Simulation summary

- Au4AlSn (C2/m): r²SCAN zz component of the Al electric-field-gradient tensor in its principal axis system -2.81 ×10²¹ V/m², EFG asymmetry parameter η at the Al site 0.16, abs(C_Q) for Al 9.95 MHz, maximum aluminum nuclear quadrupole resonance (NQR) frequency 2.97 MHz, zz component of the Sn electric-field-gradient tensor in its principal axis system -12.1 ×10²¹ V/m², EFG asymmetry parameter η at the Sn site 0.66
- strontium platinum germanide (Sr2Pt2Ge) (C2/c): r²SCAN Fermi-level DOS projected onto Sr 4d orbitals (per eV per Sr atom) 0.36, Fermi-level DOS projected onto Pt 5d orbitals (per eV per Pt atom) 0.26, Fermi-level DOS projected onto Ge 4s orbitals (per eV per Ge atom) 0.030, Fermi-level DOS projected onto Ge 4p orbitals (per eV per Ge atom) 0.66